DFT results

Crystal  Space group  Theory  Shear elastic modulus [GPa]  Modulus of elasticity in tension [GPa]
AlLi3Sb2  Cmce  r2SCAN+rVV10  27  64
Pb2Hf3O8  C2/m  r²SCAN  35  90
Ba11Sb4Te5  Cc  r2SCAN+rVV10  16  41
SnNi5Si  P4/mmm  r²SCAN  82  216
K3Pd8Hg  P63/mmc  r²SCAN  32  84
Y7Th2C3N3F6  Cm  r²SCAN  78  195
Mo6NdAs2S6  R-3  r²SCAN  41  105
AlPt2Y  P63/mmc  r²SCAN  49  132